Ba₂ClP [R3̄m, rhombohedral], carriers: holes by PBEsol, with HSE06's band energies (remark: not converged) -> mobility of holes along the most favourable axis, computed using full matrix elements 1 cm² V⁻¹ s⁻¹, in-plane hole mobility (ab plane of a tetragonal, trigonal or hexagonal crystal) 1 cm² V⁻¹ s⁻¹